{"compound": "V_O near the GeO₂/Ge(111) interface", "system": "within a-GeO₂, 4.7 Å beyond interface 1, first shell of 2 Ge", "method": "HSE06", "remark": "one site in one model; one charge is only metastable; this method missed its lab check", "transition level above valence band of amorphous GeO2 (+2/0) [eV]": 2.52, "transition level below conduction band of amorphous GeO2 (+2/0) [eV]": 2.67, "transition level above valence band of Ge (+1/0) [eV]": -1.65, "transition level below conduction band of Ge (+1/0) [eV]": 2.32, "transition level above valence band of amorphous GeO2 (+1/0) [eV]": 1.78, "transition level below conduction band of amorphous GeO2 (+1/0) [eV]": 3.40}